{"formula": "AlInP₂", "sg": "P4̄m2, tetragonal", "case": "Sn_{In} center", "xc": "HSE", "remark": "a lower state may be missing; a charge may not be stable; this method missed its lab check on levels", "FWHM at room temperature of the luminescence from hole capture by a centre of charge 0 [eV]": 0.22}
{"formula": "MgO₂Zn", "sg": "Pmc2₁, orthorhombic", "case": "Bi_{Zn} center, chemically ordered alloy", "xc": "HSE", "emission FWHM at room temperature for electron capture in charge state +2 [eV]": 0.60}
{"formula": "S₃SeZn₄", "sg": "P4̄3m, cubic", "case": "Wᵢ center, chemically ordered alloy", "xc": "DD-RSH-CAM", "remark": "a lower state may be missing; this method missed its lab check on levels", "FWHM at room temperature of the luminescence from hole capture by a centre of charge +1 [eV]": 0.31}
{"formula": "Al₃GaP₄", "sg": "P4̄3m, cubic", "case": "Ca_{Ga} center, chemically ordered alloy", "xc": "HSE", "remark": "not converged with the cell's size; not checked against measurements", "emission FWHM at room temperature for electron capture in charge state 0 [eV]": 0.29}